DFT results

Task: estimate the rev-vdW-DF2 result for RhCl(CO)2 adsorbed on Si-terminated MnP-type RhSi(011) (axes b < a < c) precovered with 3.8 N(CH3)2 per nm² (simulation cell of 1.58 nm² in the surface plane).
Answer: Rh-Cl bond length of the adsorbed species 2.67 Å